Computed values

melt-quenched amorphous Ta0.55Hf0.27Zr0.1Nb0.08Ox by r2SCAN+rVV10 (remark: a learned potential made the glass; this method failed its lab check; its conductivities tend to be low) -> Allen-Feldman thermal conductivity (100 K) 0.365 W/(m K), Allen-Feldman thermal conductivity (150 K) 0.494 W/(m K), Allen-Feldman thermal conductivity (200 K) 0.590 W/(m K), Allen-Feldman thermal conductivity (250 K) 0.661 W/(m K), Allen-Feldman thermal conductivity (400 K) 0.784 W/(m K), Allen-Feldman thermal conductivity (500 K) 0.824 W/(m K)